Computed values

compound & space group & system & method & remark & result \\
\hline
Ba$_3$In$_2$O$_6$ & I4/mmm & +1.5% strain along [100], no Poisson relaxation & PET-OMAD-S (machine-learned potential) & - & energy relative to the unstrained cell 1.684 meV/atom; uniaxial stress, positive in tension 2.055 GPa \\
Sc$_4$As$_2$Se$_3$ & C2/m & uniaxially strained by +1.5% along [010] & MACE-MPA-0+D3(BJ) (machine-learned potential) & - & energy relative to the unstrained cell 1.313 meV/atom; uniaxial stress, positive in tension 1.303 GPa \\
Fe$_6$Ga$_2$N & P4/mmm & +1.6% (001) biaxial strain & r²SCAN & doubtful & energy relative to the unstrained cell 4.443 meV/atom; mean in-plane stress, positive in tension 3.238 GPa \\
SrMg$_4$O$_5$ & C2/m & +3% (001) biaxial strain & PET-OMat-S (machine-learned potential) & - & energy relative to the unstrained cell 11.99 meV/atom; mean in-plane stress, positive in tension 5.080 GPa \\
In$_3$AuAl$_3$Ge$_2$ & P-62m & -1.2% (10-10) biaxial strain & r²SCAN & - & energy relative to the unstrained cell 1.032 meV/atom; mean in-plane stress, positive in tension -0.876 GPa \\
PbCd$_3$SeTe$_3$ & Pmm2 & -0.5% (001) biaxial strain & r²SCAN & - & energy relative to the unstrained cell 0.217 meV/atom; mean in-plane stress, positive in tension -0.146 GPa \\
3C-elemental silver & - & -0.75% (111) biaxial strain & EAM (force field) & - & energy relative to the unstrained cell 1.233 meV/atom; mean in-plane stress, positive in tension -1.570 GPa \\
Pt2Pd5 & C2/m & +2% biaxial strain in the (001) plane & EAM (force field) & - & energy relative to the unstrained cell 8.385 meV/atom; mean in-plane stress, positive in tension 4.309 GPa \\
Hg$_4$ZnSe$_4$Te & Imm2 & -1% (001) biaxial strain & GGA-PBEsol & - & energy relative to the unstrained cell 0.787 meV/atom; mean in-plane stress, positive in tension -0.420 GPa \\
PbO$_2$ (lead(IV) oxide) & Pnma & uniaxially strained by +3% along [010] & r²SCAN & - & energy relative to the unstrained cell 3.996 meV/atom; uniaxial stress, positive in tension 3.255 GPa \\
PtPdSi$_2$ & P2$_1$/m & +3.6% (010) biaxial strain & PET-OMAD-S (machine-learned potential) & - & energy relative to the unstrained cell 17.89 meV/atom; mean in-plane stress, positive in tension 5.466 GPa \\
CaAl$_2$As$_2$ & R-3m & +5.4% [1-100]/[11-20] shear strain & PET-OMat-S (machine-learned potential) & - & energy relative to the unstrained cell 10.13 meV/atom; shear stress 2.524 GPa \\
Mg$_6$Si$_2$NF & Fm-3m & +1.6% (111) biaxial strain, out-of-plane dimension fixed & PET-MAD-S 1.6 (machine-learned potential) & - & energy relative to the unstrained cell 4.419 meV/atom; mean in-plane stress, positive in tension 2.773 GPa \\
Ag$_3$Cu$_5$ & P2/m & +3% (001) biaxial strain, out-of-plane dimension fixed & EAM (force field) & - & energy relative to the unstrained cell 17.74 meV/atom; mean in-plane stress, positive in tension 6.330 GPa \\
Pt$_2$NiAgCo$_8$ & P2/m & uniaxially strained by -1% along [010] & EAM (force field) & - & energy relative to the unstrained cell 0.259 meV/atom; uniaxial stress, positive in tension -0.650 GPa \\
Zr$_4$Co$_3$NiSi$_4$ & Pm & +1.5% [010]/[001] shear strain & PET-MAD-S 1.6 (machine-learned potential) & - & energy relative to the unstrained cell 1.056 meV/atom; shear stress 1.548 GPa \\
Rb$_2$Sn$_2$O$_3$ & R-3m & +3.6% [1-100]/[0001] shear strain & optB88-vdW & - & energy relative to the unstrained cell 1.352 meV/atom; shear stress 0.479 GPa \\
Ga$_4$NP$_3$ & P3m1 & uniaxially strained by +1% along [1-100] & GFN1-xTB (tight binding) & - & energy relative to the unstrained cell 0.633 meV/atom; uniaxial stress, positive in tension 0.989 GPa \\
Fe$_5$Co$_3$NiPd & Cm & uniaxially strained by -0.75% along [010] & EAM (force field) & - & energy relative to the unstrained cell 0.306 meV/atom; uniaxial stress, positive in tension -1.127 GPa \\
CoNi$_5$ & C2/m & -1% (001) biaxial strain & PET-OMat-S (machine-learned potential) & - & energy relative to the unstrained cell 2.969 meV/atom; mean in-plane stress, positive in tension -4.527 GPa \\
Cu3Pd3In2SnSb & Pm & +1.5% biaxial strain in the (001) plane, other dimensions held & r²SCAN & doubtful & energy relative to the unstrained cell 5.704 meV/atom \\
K2NiF4-type barium orthostannate & - & uniaxially strained by +2% along [110] & rigid-ion Morse (force field) & - & energy relative to the unstrained cell 3.362 meV/atom; uniaxial stress, positive in tension 3.243 GPa \\
ScAlCl$_6$ & - & freestanding sheet, ε$_{biax}$ = +1.5% in plane & r²SCAN & - & energy relative to the unstrained cell 1.926 meV/atom; mean in-plane stress, positive in tension 0.637 N/m \\
Hf$_3$FeCo$_2$ & P-3m1 & +2.25% [11-20]/[1-100] shear strain & MACE-MPA-0 (machine-learned potential) & - & energy relative to the unstrained cell 1.549 meV/atom; shear stress 1.416 GPa \\
ordered Sn$_{0.4}$Si$_{0.2}$Ge$_{0.4}$ & R3m & +2.4% (0001) biaxial strain, out-of-plane dimension fixed & SevenNet-0 (machine-learned potential) & - & energy relative to the unstrained cell 9.347 meV/atom; mean in-plane stress, positive in tension 2.188 GPa \\
KTlO & C2/m & uniaxially strained by -2.4% along [010] & PET-OMat-S (machine-learned potential) & - & energy relative to the unstrained cell 1.854 meV/atom; uniaxial stress, positive in tension -1.030 GPa \\
Y$_8$CoAg$_2$ & C2/m & uniaxially strained by +0.75% along [001] & MACE-MPA-0 (machine-learned potential) & - & energy relative to the unstrained cell 0.235 meV/atom; uniaxial stress, positive in tension 0.369 GPa \\
ordered In$_{4.5}$Ga$_{0.5}$Pb & P4/mmm & +1.5% (010) biaxial strain, out-of-plane dimension fixed & PET-OMat-S (machine-learned potential) & - & energy relative to the unstrained cell 2.428 meV/atom; mean in-plane stress, positive in tension 0.904 GPa \\
Ba3Tb2O5Cl2 & I4/mmm & +1.2% biaxial strain in the (110) plane & SevenNet-l3i5 (machine-learned potential) & - & energy relative to the unstrained cell 2.268 meV/atom; mean in-plane stress, positive in tension 1.390 GPa \\
C$_{12}$H$_{12}$N$_2$Te$_2$ & P-1 & uniaxially strained by -1.5% along [001] & r2SCAN+D3(BJ) & - & energy relative to the unstrained cell 0.035 meV/atom; uniaxial stress, positive in tension -0.161 GPa \\
epsilon-dititanium nitride & P4$_2$/mnm & +3% [110]/[001] shear strain & PET-OMat-S (machine-learned potential) & - & energy relative to the unstrained cell 4.656 meV/atom; shear stress 3.992 GPa \\
RhCo$_3$Ag$_3$Cu & P-4m2 & -0.75% (110) biaxial strain & SevenNet-l3i5 (machine-learned potential) & - & energy relative to the unstrained cell 1.058 meV/atom; mean in-plane stress, positive in tension -1.573 GPa \\